Simulation summary

When La3RuSn6 [Cmcm] is calculated with r²SCAN, the density is 7.39 g/cm³, the energy above competing phases is -4 meV/atom, the cohesive energy is 4.47 eV/atom and the states at Fermi level is 0.52 per eV per atom.
We ran r²SCAN on Rb3FeO3 [P6_3/m] and found that its largest atomic moment is 3.38 μB and its magnetisation is 0.36 T.